Simulation summary

LiSbSe2 [Cmme, no. 67] / LDA (remark: doubtful: it includes the strain energy of another functional's geometry) / energy relative to the I41/amd ordering: 13.98 meV per atom